Computed values

compound & symmetry & theory & interband imaginary permittivity ε″ at 0.5 eV & interband imaginary permittivity ε″ at 0.75 eV & interband imaginary permittivity ε″ at 1 eV & interband imaginary permittivity ε″ at 1.25 eV & interband imaginary permittivity ε″ at 1.5 eV & interband imaginary permittivity ε″ at 2 eV \\
\hline
Bi3La10Te3 & #189 & r2SCAN+rVV10 & 39 & 33 & 29 & 21 & 16 & 7.8 \\